Calculated properties

one-shot HSE06 on r2SCAN+rVV10 orbitals and geometries predicts that a free-standing (100) film of 6 cation layers cut from polar orthorhombic (Pca21) Hf0.5Zr0.5O2 (polar axis c, Hf and Zr in alternate planes, bare) (remark: not checked against measurements; it may have no barrier to the lower form; only metastable) has a surface energy γ (mean of both faces) of 1.45 J/m² and an excess energy over the monoclinic bulk crystal (space group P21/c) of 451.2 meV per cation.

LDA on rescaled PBEsol geometries gives the (223) surface of TiN (space group Fm-3m) (unreconstructed, vicinal to Ti-ended (111), lowest-energy edge termination in PBEsol at midway chemical potentials, whose least coordinated atom is N with 3 neighbours, with 1.3 more N atoms per period than the crystal and its terraces would have) (remark: not checked against measurements) a surface energy γ (chemical potentials midway between the pure elements' limits) of 3.87 J/m².

r2SCAN on r2SCAN+rVV10 geometries gives a substrate-free HfO2 film with a thickness of 2 cation layers, cut parallel to the (001) plane of the polar Pca21 crystal (polar along c, added OH⁻/H⁺ ion pairs at 1 per 26 Å² cell, anion on the positive face and cation on the negative) (remark: not checked against measurements; it may have no barrier to the lower form; only metastable) a surface energy γ (mean of both faces, relative to the crystal and free H2O at 0 K) of 1.24 J/m² and an energy with respect to the bulk monoclinic (P21/c) phase and isolated H2O at 0 K of 1076.2 meV per cation.

LDA on r2SCAN+rVV10 geometries predicts that a free-standing (110) film of 6 cation layers cut from tetragonal (P42/nmc) ZrO2 (indexed on a 3.6 × 3.6 × 5.2 Å cell, with 2 HF taken up on each face per 26 Å² cell) (remark: not checked against measurements; it may have no barrier to the lower form; only metastable) has a surface energy γ (mean of both faces, relative to the crystal and free HF at 0 K) of -1.21 J/m² and an energy with respect to the bulk monoclinic (P21/c) phase and isolated HF at 0 K of -277.3 meV per cation.

Experiment gives Co (Fm-3m) a mean surface energy of 2.282 J/m² (high temperature, near melting point). DFT-PBEsol predicts that a (40-41) slab of cobalt (space group P6_3/mmc, No. 194) (miscut from (10-10), no reconstruction, short first interlayer spacing on the terrace, lowest-energy step-edge termination (PBEsol), minimum coordination number 8 at Co) (remark: not checked against measurements) has a surface energy γ of 2.80 J/m².

LDA on r2SCAN+rVV10 geometries predicts that an unsupported (11-20) film of hexagonal (P-3m1) La2O3, 9 cation layers thick (pristine surface, indexed using lattice parameters 3.9, 3.9 and 6.1 Å) (remark: not checked against measurements) has a surface energy γ (mean of both faces) of 1.22 J/m², a relative energy vs. bulk hexagonal P-3m1 phase of 350.2 meV per cation and an absolute electrostatic potential energy difference between the vacuum regions on either side of the slab of 0.00 eV.

r2SCAN on r2SCAN+rVV10 geometries gives a free-standing (111) film of 5 cation layers cut from cubic (fluorite, Fm-3m) CeO2 (with 3 × (O replaced by 2 F) on each face per 51 Å² cell) (remark: not checked against measurements) a surface energy γ (mean of both faces, relative to the crystal and free HF and H2O at 0 K) of -0.53 J/m², an energy relative to the bulk cubic (fluorite, Fm-3m) phase and free HF and H2O at 0 K of -168.1 meV per cation, an energy of the exchange reaction between the bare film and HF, evolving H2O, per O replaced by 2 F (negative if exothermic) of -1.455 eV and an absolute electrostatic potential energy difference between the vacuum regions on either side of the slab of 0.00 eV.

one-shot HSE06 on r2SCAN+rVV10 orbitals and geometries gives a freestanding rutile-type GeO2 (P42/mnm) nanosheet with (101) faces and a thickness of 6 cation layers ((2×1) cell, 2 NH3(ads)/46 Å² on each side) (remark: not checked against measurements) a surface energy γ (mean of both faces, relative to the crystal and free NH3 at 0 K) of 0.65 J/m², a formation energy from bulk rutile (P42/mnm) and free NH3 molecules at 0 K of 157.3 meV per cation and an E_ads per NH3 on the clean slab (negative if exothermic) of -1.372 eV.